| crystal | symmetry | theory | calculated band-gap energy [eV] |
|---|---|---|---|
| C₂₁H₁₄BrNO | P1̄ | HSE06 hybrid DFT | 2.3 |
| Na₂EuZnSb₂ | Pmc2₁ | HSE06 hybrid DFT | 0.3 |
| RbTiVS₄ | Cm | r2SCAN meta-GGA | 0.3 |
| V(SO₄)F | P1̄ | HSE06 hybrid DFT | 3.0 |
| PtTi2Se6 | C2/m | HSE06 hybrid DFT | 0.2 |
| Rb₆AuH₃Cl₂ | C2/m | HSE06 hybrid DFT | 3.5 |
| Ac₂NTeF | I4̄m2 | HSE06 hybrid DFT | 2.4 |
| Ag₄TeSe | C2/c | HSE06 hybrid DFT | 0.0 |